Within CCSD(T)//ωB97X-D3(BJ), the gas-phase electron–AlH2Br collision process yielding the AlHBr⁺ fragment ion, a neutral H atom and 2 free electrons (remark: not checked against measurements) is found to have a thermochemical threshold at 0 K of 10.85 eV.